Simulation summary

tetragonal Co1 Pd7 (#139) | hybrid DFT (HSE06) (remark: not the ground state; doubtful: it includes the strain energy of another functional's geometry) | formation energy -0.2 eV per atom
rhombohedral As1 B4 Ga1 Sb4 (#160) | hybrid DFT (HSE06) (remark: doubtful: it includes the strain energy of another functional's geometry) | formation energy 0.2 eV per atom
CeIrAl4Si2 (P4/mmm) | rVV10 | formation energy -0.6 eV per atom
MnFe5CoGe (P2/m), P2/m order with 32% unlike pairs | DFT (r2SCAN) | formation energy -0.1 eV per atom
orthorhombic Ag9 Zn1 (#47) | rev-vdW-DF2 (remark: doubtful: it includes the strain energy of another functional's geometry) | formation energy 0.0 eV per atom
tetragonal Al4 Cu3 Ir1 (#123) | DFT (r2SCAN) | formation energy -0.4 eV per atom
rhombohedral Ca1 H1 Mg1 P1 (#166) | RPA@r2SCAN (remark: doubtful: it includes the strain energy of another functional's geometry) | formation energy -0.9 eV per atom
orthorhombic B1 Mn1 Zn1 (#65) | optB86b-vdW (remark: doubtful: it includes the strain energy of another functional's geometry) | formation energy -0.2 eV per atom